* elementary step RhCl(PF3)2* + * → RhCl(PF3)* + PF3* on Rh(211): optB88-vdW//rev-vdW-DF2 (remark: the same calculation in rev-vdW-DF2 missed its lab check; it probably has a faster way to split; no saddle, as the path falls straight to the products) peak energy of the proposed reaction pathway with respect to the gaseous reactant -4.01 eV
* the reaction O3* → O2* + O* on Ir(111) precovered with 1.9 acac per nm², 1.61 nm² cell, acac: acetylacetonate: r2SCAN+rVV10//rev-vdW-DF2 (remark: the same calculation in rev-vdW-DF2 missed its lab check on clean surfaces' barriers; no saddle was found on the path) peak energy of the proposed reaction pathway with respect to the gaseous reactant -3.25 eV
* the reaction O3* → O2* + O* on Ru(0001) precovered with 2.9 PF3 per nm², 1.02 nm² cell: optB88-vdW//rev-vdW-DF2 (remark: the same calculation in rev-vdW-DF2 missed its lab check on clean surfaces' barriers; no saddle was found on the path) peak energy of the proposed reaction pathway with respect to the gaseous reactant -0.13 eV
* the reaction Al(C2H5)3* → Al(C2H5)2* + C2H5* on Al-terminated RuAl(100) precovered with 2.5 (EtCp) per nm², 1.61 nm² cell: r2SCAN+rVV10//rev-vdW-DF2 (remark: the same calculation in rev-vdW-DF2 missed its lab check on clean surfaces' barriers; the barrier may be far too high, as the path may not begin at the reactant's lowest pose; the layer rearranges into a higher form than its reference, and a lower one may exist; the search may have missed a lower arrangement of the layer; any barrier to entering the layer is left out; no saddle, and the path may rise further) peak energy of the proposed reaction pathway with respect to the gaseous reactant 0.46 eV